Simulation summary

With r²SCAN on HSE06 geometries, we obtain for Ag_Si in zincblende SiGe (an ordered alloy, charge 0, spin 1/2, about Cs symmetry, nucleus: Ag with 4 Ge at 2.47 to 2.54 Å, part of the defect, 2.53 Å from the atom with the most spin) (remark: transition-metal guests' couplings missed their lab check; not the lowest state that a search found; not HSE06's ground state; may be spin-contaminated; sensitive to the k-mesh; rough, as it's sensitive to the k-mesh) an axial component b of the ¹⁰⁷Ag hyperfine tensor (A_∥ = A_iso + 2b) of 23.9 MHz.